Q: What does r2SCAN+rVV10 give for ordered CdTe₀.₂₅S₀.₇₅ (space group R3m, #160)?
A: The me* in the ab plane is 0.12 m0 and the effective mass of electrons along the crystallographic c axis is 0.15 m0.

Task: estimate the r2SCAN+rVV10 result for K2TiP2 (space group Ibam).
Answer: effective mass of electrons along the crystallographic c axis 1.5 m0, electron effective mass along a 2.6 m0 and electron effective mass along b 3.2 m0

Task: estimate the r2SCAN+U result for Ni₂SbO₃ (space group P1̄, #2).
Answer: electron effective mass me* at 25° to [11̄0] 0.34 m0, electron effective mass me* at 15° to [011] 1.4 m0 and electron effective mass me* at 15° to [110] 2.6 m0

Task: estimate the r2SCAN+rVV10 result for Rb₃Ac₂ScS₆ (space group C2/m, #12).
Answer: electron effective mass along b 0.62 m0, electron effective mass me* at 13° to [101] 0.66 m0 and electron effective mass me* at 8° to [101̄] 0.97 m0

Q: What does DFT (r2SCAN) give for Li3Sr2C6O6N6F (space group P63/m)?
A: The me* in the ab plane is 23 m0 and the effective mass of electrons along the crystallographic c axis is 1.9 m0.

Q: What does r2SCAN+rVV10 give for MgHgTe2 (space group C2/c)?
A: The effective mass of electrons along the crystallographic c axis is 0.32 m0, the electron effective mass along b is 0.55 m0 and the effective electron mass along a* is 0.56 m0.

Task: estimate the DFT (r2SCAN) result for CuGa₃As₂Se₂ (space group P4̄m2, #115).
Answer: me* in the ab plane 0.059 m0 and effective mass of electrons along the crystallographic c axis 0.070 m0

Q: What does DFT (r2SCAN) give for LiMnPaS₄ (space group Imma, #74)?
A: The electron effective mass along b is 3.2 m0 and the electron effective mass along a is 7.2 m0.

Task: estimate the DFT (r2SCAN) result for BiGaO₃ (space group Cm, #8).
Answer: electron effective mass along a direction 2° from the reciprocal axis c* 0.44 m0 and conduction-band effective mass normal to that direction 0.38 m0

Task: estimate the r2SCAN+rVV10 result for LaCuSnSe3 (space group Cmcm).
Answer: electron effective mass along a 0.42 m0, effective mass of electrons along the crystallographic c axis 1.9 m0 and electron effective mass along b 2.0 m0

Task: estimate the DFT (r2SCAN) result for Ce₂AcUS₈ (space group Pmmm, #47).
Answer: electron effective mass along b 8.7 m0, electron effective mass along a 13 m0 and effective mass of electrons along the crystallographic c axis 35 m0

Q: What does r2SCAN+rVV10 give for CH₅N₅O (space group Fdd2, #43)?
A: The effective mass of electrons along the crystallographic c axis is 2.5 m0.

Q: What does r2SCAN+rVV10 give for Rb3KAu6S5 (space group P31m)?
A: The me* in the ab plane is 0.55 m0 and the effective mass of electrons along the crystallographic c axis is 0.92 m0.

Task: estimate the r2SCAN+U result for Co₃Cr₄(PO₄)₆ (space group P1̄, #2).
Answer: electron effective mass along a 1.8 m0 and electron effective mass along a direction 32° from the reciprocal axis c* 20 m0

Task: estimate the r2SCAN+rVV10 result for C₁₅H₁₆BrNO₄ (space group P2₁, #4).
Answer: conduction-band effective mass at 3° from the a axis 1.8 m0, electron effective mass along b 3.9 m0 and electron effective mass along a direction 3° from the reciprocal axis c* 6.9 m0

Task: estimate the r2SCAN+rVV10 result for C₁₆H₁₅ (space group P1̄, #2).
Answer: electron effective mass me* (10° off the b-axis) 1.0 m0 and effective mass of electrons at an angle of 12° to the normal of the (100) plane 4.1 m0

Q: What does r2SCAN+U give for Sr5Cr3F19 (space group P1)?
A: The electron effective mass along a is 0.91 m0.

Task: estimate the r2SCAN+rVV10 result for PaBr₁₁ (space group P1̄, #2).
Answer: electron effective mass me* at 20° to [101̄] 3.6 m0 and electron effective mass me* at 3° to [11̄1] 23 m0

Task: estimate the DFT (r2SCAN) result for Ag₂FeSiS₄ (space group Pc, #7).
Answer: effective mass of electrons along the crystallographic c axis 3.8 m0, electron effective mass along b 4.6 m0 and effective electron mass along a* 35 m0

Task: estimate the r2SCAN+rVV10 result for CrPSeS₃ (space group C2/m, #12).
Answer: electron effective mass along a 0.50 m0, electron effective mass along b 0.71 m0 and effective mass of electrons along the crystallographic c axis 5.9 m0

Q: What does r2SCAN+rVV10 give for KLiY2Se4 (space group Cmcm)?
A: The electron effective mass along a is 0.28 m0, the electron effective mass along b is 0.74 m0 and the effective mass of electrons along the crystallographic c axis is 2.1 m0.

Task: estimate the DFT (r2SCAN) result for BaAgF₅ (space group P1̄, #2).
Answer: electron effective mass me* at 4° to [101̄] 7.8 m0 and electron effective mass me* at 26° to [111] 21 m0

Task: estimate the r2SCAN+U result for CaMn₃O₆ (space group P2₁/c, #14).
Answer: effective mass of electrons along the crystallographic c axis 14 m0 and electron effective mass along b 27 m0

Task: estimate the r2SCAN+rVV10 result for C14H11N3O2 (space group P-1).
Answer: electron effective mass along a 4.0 m0

Q: What does r2SCAN+rVV10 give for Tl₂TbBiSe₄ (space group P2/m, #10)?
A: The electron effective mass me* at 3° to [101] is 0.15 m0, the electron effective mass along b is 0.20 m0 and the electron effective mass me* at 9° to [101̄] is 0.83 m0.

Q: What does r2SCAN+rVV10 give for Cu₂MgI₄ (space group P4̄2m, #111)?
A: The me* in the ab plane is 0.25 m0 and the effective mass of electrons along the crystallographic c axis is 0.26 m0.

Task: estimate the r2SCAN+rVV10 result for Rb₃Rh₂Br₉ (space group P6₃/mmc, #194).
Answer: me* in the ab plane 1.4 m0 and effective mass of electrons along the crystallographic c axis 1.1 m0

Q: What does DFT (r2SCAN) give for Ag₇NbS₆ (space group P1, #1)?
A: The electron effective mass me* at 18° from c is 0.25 m0, the electron effective mass me* (15° off the b-axis) is 0.29 m0 and the conduction-band effective mass at 23° from the a axis is 0.35 m0.

Task: estimate the DFT (r2SCAN) result for Bi2SiO5 (space group Cmc21).
Answer: effective mass of electrons along the crystallographic c axis 0.37 m0, electron effective mass along b 0.37 m0 and electron effective mass along a 3.3 m0

Task: estimate the DFT (r2SCAN) result for Tl₃ReClF₆ (space group P4/mbm, #127).
Answer: me* in the ab plane 0.66 m0 and effective mass of electrons along the crystallographic c axis 0.49 m0

Q: What does r2SCAN+rVV10 give for BaLu₂Te₄ (space group Pnma, #62)?
A: The electron effective mass along b is 0.20 m0, the effective mass of electrons along the crystallographic c axis is 0.56 m0 and the electron effective mass along a is 0.97 m0.

Task: estimate the r2SCAN+U+rVV10 result for KMnSnCl₅ (space group C2/c, #15).
Answer: electron effective mass along a direction 16° from the reciprocal axis c* 2.2 m0, conduction-band effective mass at 16° from the a axis 3.4 m0 and electron effective mass along b 4.3 m0